Calculated properties

DFT (r2SCAN) gives nordenskiöldine (CaSn(BO3)2) an electron effective mass of 0.72 m0.
hybrid DFT (HSE06) predicts that RbKTeSe4 (#8) has a calculated band gap E_g of 1.58 eV.
r2SCAN+U predicts that Pu2Br2F3 (#12) has a magnetic moment per atom of 0.00 μB/atom.
DFT (r2SCAN) gives La2Pt2Zn (#127) a wavelength of the reflectance dip of 500 nm and a dip reflectance of 41 %.
DFT (r2SCAN) gives TlAgCu2F8 (#97) a DOS effective mass m_d* of the conduction band of 0.64 m0, an effective density of states at the conduction band edge at 300 K of 1.3e+19 cm^-3, an energy distance to the next-lowest conduction band with the same spin orientation of 0.33 eV, an effective hole mass of 49 m0, a density of states effective mass of holes of 24 m0 and a 300 K effective density of valence-band states N_V of 2.9e+21 cm^-3.
DFT (r2SCAN) predicts that Co2VGe (#225) has a bare Drude plasma energy of 3.22 eV, an energy of the lowest-lying plasmon of 21.18 eV, a fraction of incident sunlight absorbed by an opaque specimen of 49 %, a visible light transmittance of a 10 nm film of 13 % and an average interband ε₂ between 800 and 2500 nm of 13.
DFT (r2SCAN) predicts that Zr2Au (I4/mmm) has an ε′(633 nm) of -0.76 and an imaginary dielectric function ε_2(633 nm) of 27.
hybrid DFT (HSE06) gives Sr3ScTi2O9 (#164) a calculated spin-resolved band gap (one channel) of 4.40 eV.
r2SCAN shifted to the HSE06 gap predicts that Tl2YNpO6 (#225) has a direct optical absorption coefficient α at λ = 589 nm of 3.2 per μm and a limiting efficiency of a 0.5-micrometre-thick solar cell based on the direct absorption spectrum of 25.1 %.
DFT (r2SCAN) predicts that FrSr2Ta3O10 (#123) has a non-SOC r2SCAN band gap of 2.52 eV.
DFT (r2SCAN) predicts that Pt3V2Se8 (#55) has a convex hull distance ΔE_hull of 56 meV per atom, an energy of cohesion of 4.19 eV atom⁻¹, a mass density of 7.66 g/cm^3 and a DFT+SOC formation energy of -0.598 eV atom⁻¹.
DFT (r2SCAN) gives YHgTl (#164) an EFG V_zz (Y) of -1.87 ×10²¹ V/m², a η_Q(Y) of 0.00, an EFG V_zz (Tl) of 5.27 ×10²¹ V/m² and a η_Q(Tl) of 0.00.
DFT (r2SCAN) predicts that BaGa3Sn (#107) has a V/N of 24.9 Å^3/atom.
r2SCAN+U gives MgFeGa4O8 (#8) a second-order elastic constant C46 of 23.4 GPa.
DFT (r2SCAN) predicts that YAuZn4 (#63) has a shortest Zn–Zn distance of 2.52 Å, a distance between the nearest gold and zinc atoms of 2.59 Å and a distance between the nearest yttrium and zinc atoms of 2.98 Å.
DFT (r2SCAN) predicts that LaAgZnF6 (#102) has an electron effective mass of 0.58 m0.
DFT (r2SCAN) gives Sr2Pt3AgGa4 (#115) (remark: metallic, and in good metals electrons carry most of the heat) a B/G of 4.28, a longitudinal wave speed c_L of 3.66 km/s, a transverse wave speed c_T of 1.55 km/s, an average speed of sound of 1.75 km/s, a T_D of 191 K and a minimum phonon thermal conductivity of 0.51 W/m-K.
DFT (r2SCAN) predicts that SrGa2S4 (#97) has a V/N of 23.8 Å^3/atom.
r2SCAN+rVV10 predicts that Ba2SrPd (#71) has a Ba 5d partial density of states at the Fermi level per eV per Ba atom of 0.51, a Sr 4d partial density of states at the Fermi level per eV per Sr atom of 0.41 and a Pd 4d partial density of states at the Fermi level per eV per Pd atom of 0.020.
DFT (r2SCAN) gives BaAgIn4 (#63) a CIE L* of 87, a redness (a*) of 1, a b* of 3 and a CIELAB chroma C* of 3.
DFT (r2SCAN) predicts that Ba3Pd3Zn2 (#63) has an E_form of -0.52 eV atom⁻¹.
DFT (r2SCAN) predicts that Lu3TaO7 (#62) has a calculated smallest direct band-gap energy E_g,dir of 3.93 eV and a calculated E_gap with SO coupling of 3.81 eV.
DFT (r2SCAN) gives Ca3Ni2Ga4 (C2/m) a R at λ = 450 nm of 51 %, a R at λ = 550 nm of 60 %, a R at λ = 633 nm of 63 % and a R at λ = 650 nm of 63 %.
r2SCAN+rVV10 predicts that CaAgBi (P63mc) has an EFG V_zz (Ca) of 0.48 ×10²¹ V/m², a η_Q(Ca) of 0.00, a magnitude of C_Q(Ca) of 0.478 MHz, a highest pure quadrupole resonance frequency of calcium of 0.102 MHz, an EFG V_zz (Ag) of 2.18 ×10²¹ V/m² and a η_Q(Ag) of 0.00.